Q: What does transition-state theory on RPBE//r2SCAN+rVV10 give for the reaction GeH3SiH3(g) → GeH2SiH3* + H* (dissociative adsorption) at neighbouring atoms of two dimers in one row (bare Si and bare Si) on Si (001) 2x1 (clean surface) (lateral cell size 2.36 nm²) (remark: r2SCAN+rVV10 missed its lab check on barriers)?
A: The log_10 r for barrier crossing from the gas phase (r in s⁻¹ per unoccupied site, p = 1 Torr, T = 400 °C) is -1.7, the log_10 r for barrier crossing from the gas phase (r in s⁻¹ per unoccupied site, p = 1 Torr, T = 600 °C) is -1.1, the log_10 r for barrier crossing from the gas phase (r in s⁻¹ per unoccupied site, p = 1 Torr, T = 800 °C) is -0.7 and the log_10 r for barrier crossing from the gas phase (r in s⁻¹ per unoccupied site, p = 1 Torr, T = 1000 °C) is -0.4.